Simulation summary

[WC] LaPdGa in P-6m2: density of states within about 0.4 eV of the Fermi level = 0.768 states/eV per atom, shear modulus (Hill average) = 15.72 GPa, Young's modulus (Hill average) = 44.31 GPa, elastic constant C11 = 127.8 GPa, elastic constant C12 = 110.9 GPa, elastic constant C13 = 63.78 GPa